Formula	Case	Theory	Remark	Isotropic part of the ¹⁹⁷Au hyperfine tensor [MHz]	Dipolar part T of the ¹⁹⁷Au hyperfine coupling (A∥ = a_iso + 2T) [MHz]
elemental silicon (Si)	Au_Si–H_i, charge +1, spin 1/2, about C1 symmetry, nucleus: Au with 1 H at 1.73 Å and 4 Si at 2.36 to 2.60 Å, part of the defect, 2.49 Å from the atom with the most spin	PBEsol on HSE06 geometries	transition-metal guests' couplings missed their lab check; rough, as it's sensitive to the k-mesh	-10.9	13.4